At the r²SCAN+rVV10 level, sulfur on the selenium site in 2H-Se$_2$W shows a QTAIM charge of the S atom with the defect in the 0 charge state of -0.80 e.